Calculations on an isolated sheet of monoclinic SnTeS$_4$ (C2/m) (2-layer slab) with SG4 yield an EA of 5.00 eV.
With DFT-LDA, we obtain for orthorhombic HgZnS$_2$(0 1 0) (Pna2$_1$) (film 15.9 angstroms in thickness) an EA of 4.99 eV.
Calculations on the (11-20) surface of CsAcS2 (R3m) (8.8 Å film) with r2SCAN meta-GGA yield an EA of 1.29 eV.
Calculations on trigonal CsScCdCl$_6$(11$\bar{2}$0) (P312) (film 6.7 angstroms in thickness) with MS-PBEl yield an EA of 3.40 eV.
With r2SCAN meta-GGA, we obtain for monoclinic SrW$_2$O$_6$(0 1 0) (C2/m) (film 17.6 angstroms in thickness) an EA of 4.56 eV.
With DFT (PBEsol), we obtain for tetragonal MgZrN$_2$(1 0 1) (I4$_1$/amd) (film 4.0 angstroms in thickness) an EA of 2.41 eV.
Calculations on an isolated sheet of trigonal CdI$_2$ (P$\bar{3}$m1) (2-layer slab) with mBEEF yield an EA of 3.97 eV.
With r2SCAN meta-GGA, we obtain for trigonal In$_2$Al$_2$NP$_3$(11$\bar{2}$0) (P3m1) (film 5.8 angstroms in thickness) an EA of 4.22 eV.